DFT results

strontium calcium zirconium oxide (SrCa₃Zr₄O₁₂) in #111 | r²SCAN | formation energy -3.6 eV/atom
TiTaAl intermetallic in #194 | PET-OMat-S (machine-learned potential) | volume 17 Å³/atom
technetium trichloride (TcCl₃) in #12, 2D sheet, 1L | r2SCAN+D3(BJ) | density of states within about 0.2 eV of the Fermi level 0.763 states/eV per atom
KTlCdSnTe₄(0 1 0) surface in #23, 12.6 Å thick layer | HISS (remark: doubtful: it includes the strain energy of another functional's geometry) | surface energy 0.2 J/m2
K2SiH6 in P-3m1, (11-20) surface, 7.9 Å film | GGA-PBEsol | electron affinity 2.5 eV
In₃Al₅N₆P₂ in #156, neutral missing Al atom (site 1 of 5), vs. pure elements, 64 atoms/cell | r2SCAN+D3(BJ) | formation energy 5.7 eV
mercury antimonide (HgSb₂) in #141, (1 1 0) face, 8.2 Å thick layer | HSE12s | calculated band gap 0.8 eV
calcium titanium oxide (Ca₆TiO₈) in #225 | HSE | lattice constant a 9.435 Å